1. monoclinic AgHg₂InS₄ (010) surface (Cm, No. 8), 4.1 Å film: DFT-PBEsol calculated band gap 1.77 eV
2. Hg4TeSO8 (P2): HSE06@PBE calculated band gap 2.10 eV
3. orthorhombic Co₅Ir₇ (Cmmm, No. 65): HSEsol (remark: doubtful: the cell isn't fully relaxed) calculated band gap 0.00 eV
4. monoclinic Cs₂Rb₂RhO₄ (Cm, No. 8): DFT-HSE06 calculated band gap 2.45 eV